First-principles data

Mg6Pd2Ga [#71]; r2SCAN; theoretical band gap 0.00 eV